Q: What does hybrid DFT (HSE06) give for P at the Si position paired with Sc at the Si position in 4H-SiC (4H polytype, charge +1, spin 1/2, on the quasi-cubic site of Si and the quasi-cubic site of Si, about C1 symmetry, nucleus: Si with 4 C at 1.87 to 1.88 Å, 1.87 Å from the atom with the most spin) (remark: the isotropic part lacks core polarization)?
A: The A_iso(²⁹Si) is 26.6 MHz and the axial component b of the ²⁹Si hyperfine tensor (A∥ = a + 2b) is -0.65 MHz.

Task: estimate the PBEsol on HSE06 geometries result for Ga at a substitutional site paired with Mn in an interstitial position in Si (charge +1, spin 5/2, about C3v symmetry, nucleus: Si with 4 Si at 2.35 to 2.36 Å, 4.62 Å from the atom with the most spin, mean of 3 alike) (remark: the isotropic part lacks core polarization).
Answer: A_iso(²⁹Si) -2.20 MHz and axial component b of the ²⁹Si hyperfine tensor (A∥ = a + 2b) -0.29 MHz